First-principles data

r2SCAN+rVV10 run on Cs₄Pr₃DyS₈ (space group No. 166) finished: in-plane (ab) hole effective mass = 0.75 m0, hole effective mass along c = 3.8 m0
r²SCAN run on SrCuSi (space group P-6m2) finished: reflectance at a wavelength of 450 nm = 59 %, reflectance at a wavelength of 550 nm = 68 %, reflectance at a wavelength of 633 nm = 67 %, reflectance at a wavelength of 650 nm = 66 %
r²SCAN run on Ti₃MnCu₂Al₃ (space group No. 189) finished: dNN(Ti–Mn) = 2.41 Å, dNN(Ti–Cu) = 2.65 Å, dNN(Cu–Al) = 2.67 Å
r2SCAN+U+rVV10 run on Ti₃PoCl₇ (space group No. 156) finished: mean Ti Bader volume = 10.2 Å³, mean Po Bader volume = 42.5 Å³, mean Cl Bader volume = 30.2 Å³
r2SCAN shifted to the HSE06 gap with spin–orbit coupling run on BiGa2AlO6 (space group C2/c) finished: refractive index at 589 nm normal to the bc plane = 1.97, refractive index at 589 nm for light polarized along b = 2.00, c-axis refractive index at 589 nm = 2.07
r²SCAN run on Ba₂AgAu₂ (space group No. 12) finished: bulk elastic modulus = 34 GPa
r2SCAN with spin–orbit coupling run on C₉H₁₉NO₇ (space group No. 1) finished: valence-band spin-splitting energy = 0.00 meV, spin-orbit-induced spin splitting in the conduction band = 0.00 meV
r²SCAN run on Hf₃RhPd₂Ga₃ (space group No. 174) finished: G-modulus = 76.4 GPa, tensile modulus = 198 GPa, Poisson's coefficient ν = 0.30, volumetric mass density = 11.6 g/cm3, bulk modulus = 162 GPa, universal anisotropic index = 0.17